First-principles data

Task: estimate the DFT-r2SCAN result for an O atom (bonded to 1 In and 2 Ga; 3.80 Å from the defect) at interstitial H (charge -1; as H on metal; nearest metals In at 1.8 Å, Ga at 2.7 Å, In at 2.8 Å, Ga at 2.9 Å and Ga at 3.1 Å) in amorphous In-Ga mixed oxide with a molar In-to-Ga ratio of 1:1 (remark: such values missed their lab check; a learned potential made the glass; usually not the lowest form at this charge).
Answer: electric quadrupole coupling constant C_Q of the O-17 nucleus 6.42 MHz and η_Q 0.34

Q: What does DFT-r2SCAN give for an O atom (bonded to 1 Ga and 3 Zn; 2.83 Å from the defect) at an O vacancy holding one H (charge -1; as H on metal; the missing O was bonded to 2 Ga and 1 Zn; nearest metals Ga at 1.4 Å, Zn at 1.5 Å, Ga at 2.1 Å, Zn at 3.1 Å and Ga at 3.3 Å) in amorphous Ga-Zn mixed oxide with a molar Ga-to-Zn ratio of 2:1 (remark: such values missed their lab check; a learned potential made the glass; metals trap two of the electrons, and in HSE06 such forms are almost never as stable as charge +1)?
A: The electric quadrupole coupling constant C_Q of the O-17 nucleus is -1.95 MHz and the η_Q is 0.43.